orthorhombic CuAl2O4 (copper(II) aluminate) (Fddd), Ni_Cu center, 1 out of 4 | r2SCAN (remark: doubtful: the cells may differ in a second way, such as a distortion that only some of them made, so their differences needn't come from the stated change) | density of states within about 0.4 eV of the Fermi level 0.303 states/eV per atom